compound, system, functional, remark, result
Al substituting for Ir at the Σ3 (111)[1-10] symmetric tilt grain boundary in CsCl-type IrAl, "most stable site, one antisite atom per 0.62 nm²", r2SCAN, -, shortest Al-Ir distance from the antisite atom 2.40 Å; shortest Al-Al distance from the antisite atom 2.61 Å; Bader charge of the Al antisite atom 1.70 e; Voronoi volume of the Al antisite atom 15.3 Å³
low quartz (silicon(IV) oxide), "complex formed by a substitutional nitrogen impurity at the oxygen site and a copper interstitial defect (N_O–Cu_i), charge +2, spin 1, about C1 symmetry, nucleus: N with 2 Si at 1.76 to 1.77 Å and 1 Cu at 1.85 Å, part of the defect and with the most spin", HSE06, -, isotropic ¹⁴N hyperfine coupling a 22.0 MHz; axial ¹⁴N hyperfine coupling b (A∥ = a + 2b) 18.3 MHz; quadrupole coupling eQVzz/h of ¹⁴N 4.54 MHz; field-gradient asymmetry η 0.02; net spin on the atom (in its Voronoi cell) 0.934 electrons; net s spin on the atom (in its PAW sphere) 0.027 electrons
amorphous InGaZnO4 cooled from the melt at 3 K/ps, "O atom (bonded to 2 In and 1 Ga; 3.39 Å from the defect) at interstitial H (charge -1; as H on metal; nearest metals Zn at 1.7 Å, Ga at 1.8 Å, Ga at 3.0 Å, Zn at 3.3 Å and Ga at 3.3 Å)", r2SCAN, such values missed their lab check; a learned potential made the glass; usually not the lowest form at this charge; includes a lasting rearrangement of the glass, quadrupole coupling C_Q of ¹⁷O 3.72 MHz; field-gradient asymmetry η 0.65
the gas-phase reaction Al(CH3CH(CH2)CH3)2(CH3O) → Al(CH3O) + CH3CH(CH3)CH2CH2CH(CH3)CH3, -, ωB97M(2)//PBE0-D3(BJ), not checked against measurements, reaction enthalpy at 298 K 71.6 kJ/mol